Calculated properties

rhombohedral Na3WO3F3 in R3
functional: r2SCAN+D3(BJ)-ATM
remark: without LO-TO splitting
highest phonon wavenumber at q = 0 (without LO–TO splitting): 938 1/cm

rhombohedral CaIn2P2 in R-3m
functional: PBEsol
remark: without LO-TO splitting
highest phonon wavenumber at q = 0 (without LO–TO splitting): 278 1/cm